First-principles data

LDA on r2SCAN+rVV10 geometries run on t-Hf0.5Zr0.5O2 (100) slab in vacuum (P42/nmc, 10 cation layers), indexed with a = 3.6 Å, b = 3.6 Å, c = 5.2 Å, alternating Hf/Zr layers, no adsorbates (remark: not checked against measurements) finished: relative energy of the parent bulk polymorph, referenced to bulk monoclinic P21/c = 84.5 meV per cation
one-shot HSE06 on r2SCAN+rVV10 orbitals and geometries run on a free-standing (001) film of 6 cation layers cut from tetragonal (P42/nmc) HfO2, indexed on a 3.6 × 3.6 × 5.2 Å cell, with 1 NH3 taken up on each face per 25 Å² cell (remark: not checked against measurements) finished: relative energy of the parent bulk polymorph, referenced to bulk monoclinic P21/c = 155.5 meV per cation
r2SCAN on r2SCAN+rVV10 geometries run on t-ZrO2 (112) slab in vacuum (P42/nmc, 8 cation layers), (a, b, c) = (3.6, 3.6, 5.2) Å for indexing, bare slab in a (2 × 1) simulation cell (remark: not checked against measurements) finished: relative energy of the parent bulk polymorph, referenced to bulk monoclinic P21/c = 79.8 meV per cation